DFT results

Within HSE06+D3(BJ), BiAsSe [C2/m, no. 12] is found to have a theoretical electronic band gap of 0.00 eV.
rhombohedral NaRuF6 (sodium ruthenium fluoride) [R-3, no. 148] (-0.5% biaxial strain in the (0001) plane) was studied in MS1, where its magnetic moment per atom equals 0.38 μB/atom.
Hg2Cd4S3Se3 [P3m1] (on the lattice of Hg2Zn4S3Se3) was studied in DFT-r2SCAN, where its theoretical smallest direct gap equals 0.656 eV.
Within DFT (LDA), hcp Ru [P6$_{3}$/mmc, no. 194] ([0001] axis strained uniaxially by +1.5%) is found to have a minimum optical phonon frequency ω$_{min}$ at the Γ point (imaginary modes negative) of 196.4 cm^-1.
Ti$_{2}$Si$_{3}$C$_{5}$ [I$\bar{4}$m2, no. 119] was studied in DFT-r2SCAN, where its effective mass of electrons equals 0.45 m0.
K$_{2}$MgZnSTe$_{2}$ [Cm, no. 8] was studied in DFT-PBEsol, where its m$_{h}$* (harmonic average over directions) equals 0.494 m0, its polycrystalline shear modulus in the Voigt-Reuss-Hill approximation equals 10.96 GPa, its modulus of elasticity (Hill average) equals 28.12 GPa, its polycrystalline Poisson's ratio ν (Hill average) equals 0.283 and its v$_{L}$ (polycrystal) equals 3.175 km/s.
Within DFT-r2SCAN, ScRuNiIn [F$\bar{4}$3m, no. 216] is found to have a DOS within ~0.2 eV of E$_{F}$ of 0.322 states/eV per atom and a Fermi-surface average of v$_{F}$ of 3.817 10⁵ m/s.
Within DFT-PBEsol, CrSnO$_{2}$ [P6$_{3}$/mmc, no. 194] (remark: doubtful: the average over energy may be far from the value at the Fermi level itself, and can even change the other way) is found to have a DOS within ~0.2 eV of E$_{F}$ of 0.137 states/eV per atom and a DOS spin polarization near E$_{F}$ of 26.21 %.
Within revTPSS, FeSeS [Pmn2$_{1}$, no. 31] (+0.75% shear, axes [010] and [001]) is found to have a theoretical smallest direct gap of 1.142 eV.
Within DFT (LDA), B5Al3P5As3 [P3m1] (remark: doubtful: it includes the strain energy of another functional's geometry) is found to have a formation energy per atom of -0.15 eV atom⁻¹.
Within DFT-PBEsol, AlPt$_{5}$P [P4/mmm, no. 123] is found to have a volume per atom of 14.8 A^3/atom.
Within SevenNet-l3i5 (machine-learned potential), Cs2Ga2As2O [C2/m] (+4.5% shear strain between [100] and [010]) is found to have an E$_{strained}$ − E$_{unstrained}$ of 2.241 meV per atom and a shearing stress (τ) of 0.566 GPa.
CdAs$_{2}$O$_{6}$ [P$\bar{3}$1m, no. 162] was studied in DFT-HSE06, where its theoretical electronic band gap equals 4.15 eV.
Within PET-MAD-S 1.6 (machine-learned potential), CsLi$_{2}$F$_{3}$ [I4/mmm, no. 139] is found to have a formation energy per atom of -3.04 eV atom⁻¹.
Within DFT-HSE06, MgZn$_{3}$Se$_{3}$Te [Amm2, no. 38] (+1.5% isotropic strain within the (001) plane) is found to have a theoretical smallest direct gap of 2.182 eV.
Within DFT-HSE06, BaRh$_{2}$Cu$_{3}$ [P6/mmm, no. 191] (lattice parameters set to BaRh$_{2}$Zn$_{3}$ values) is found to have a theoretical electronic band gap of 0.00 eV.
Within WC, InNi$_{2}$Ga [P4/mmm, no. 123] is found to have a volume per atom of 13.5 A^3/atom.
La$_{8}$AgAuAl$_{2}$ [I4/mmm, no. 139] was studied in BLYP, where its DOS within ~0.4 eV of E$_{F}$ equals 1.115 states/eV per atom.
Nb$_{5}$Fe [P4/mmm, no. 123] (-0.8% isotropic strain within the (001) plane) was studied in r²SCAN+rVV10, where its DOS within ~0.2 eV of E$_{F}$ equals 0.973 states/eV per atom, its DOS spin polarization near E$_{F}$ equals 10.13 %, its highest spin moment of any atom equals 2.003 μB, its E$_{strained}$ − E$_{unstrained}$ equals 1.788 meV per atom and its average in-plane stress (σ$_{xx}$ + σ$_{yy}$)/2 (tensile > 0) equals -2.067 GPa.
CdAlSbSe [R3m, no. 160] (-2% isotropic strain within the (0001) plane) was studied in DFT-HSE06, where its minimum optical phonon frequency ω$_{min}$ at the Γ point (imaginary modes negative) equals 44.99 cm^-1.
MgPd5Al4 [P4/mmm] was studied in r²SCAN+rVV10, where its formation energy per atom equals -0.87 eV atom⁻¹.
2H-VS2 [P63/mmc] was studied in r²SCAN+D3(BJ), where its magnetic moment per atom equals 0.32 μB/atom.
Within DFT (LDA), SrGa$_{2}$ [P6$_{3}$/mmc, no. 194] is found to have a theoretical electronic band gap of 0.00 eV.
Within BLYP, L12 CrPd$_{3}$ (+4.5% shear, axes [110] and [001]) (remark: not the ground state) is found to have a magnetic moment per atom of 0.78 μB/atom.
Ga$_{3}$Al$_{2}$N$_{3}$As$_{2}$ [R3m, no. 160] was studied in HISS, where its volume per atom equals 14.9 A^3/atom.
Within DFT-HSE06, SrCa$_{2}$LaNi [P4/mmm, no. 123] (-1.5% isotropic strain within the (100) plane) (remark: without LO-TO splitting) is found to have a maximum zone-center phonon frequency (no LO-TO splitting) of 193 cm^-1.
CaAu$_{4}$Sb$_{2}$ [R$\bar{3}$m, no. 166] was studied in DFT-HSE06, where its formation energy per atom equals -0.32 eV atom⁻¹.
Within PET-MAD-S 1.6 (machine-learned potential), Rb2AgInI4 [P2/m] is found to have a formation energy per atom of -1.12 eV atom⁻¹.
Within r²SCAN+rVV10+SOC, BAl4Sb5 [Cm] is found to have a volume per atom of 26.7 A^3/atom.
Experimentally, unstrained Mg3Sb2 (P-3m1) has a band gap of 0.82 eV (0 K). Within DFT-HSE06, trigonal Mg$_{3}$Sb$_{2}$ ([0001] axis strained uniaxially by +0.5%) is found to have a theoretical electronic band gap of 0.58 eV.
Within DFT-HSE06, cubic perovskite BaFeO$_{3}$ (-1.2% isotropic strain within the (111) plane) is found to have a theoretical electronic band gap of 0.00 eV.
CoCuSn$_{4}$ [P4/mmm, no. 123] was studied in DFT (LDA), where its volume per atom equals 19.8 A^3/atom.